Within r2SCAN ΔSCF on r2SCAN+rVV10 geometries, a surface Hf atom (bonded to 4 O, and to O of the adsorbate; 0.7 Å below the adsorbate-free surface's top heavy atom) beside intact adsorbed AlMe2(OiPr) on bare monoclinic HfO2(001) (coverage 0.95 per nm²) (remark: its lab check passed, but had no case like this; the surface is metastable, as it has a lower form; at best metastable, as a reacted form is lower; a bond of the surface opens; less sure for a transition metal in a compound) is found to have a Hf 4f7/2 core-level shift with respect to the substrate line of 0.00 eV, an initial-state Hf 4f7/2 chemical shift referenced to the substrate signal of -0.21 eV and a final-state contribution to the Hf 4f7/2 core-level shift relative to the substrate peak of 0.21 eV.